## rhombohedral ClLi₂O₆Sc [R3̄, rhombohedral]
RPA@r2SCAN results
enthalpy of formation: -1.2 eV atom⁻¹

## monoclinic LaO₂ [C2/m, monoclinic]
HSE06 results
computed electronic band gap: 5.2 eV